Calculated properties

Calculations on Hf1 W1 in P2_1/m, no. 11 (using the TiW cell parameters) with TM yield a near-Fermi-level density of states (DOS, window half-width ≈ 0.2 eV) of 0.886 states/eV per atom and a Fermi-surface average of vF of 4.494 10⁵ m/s.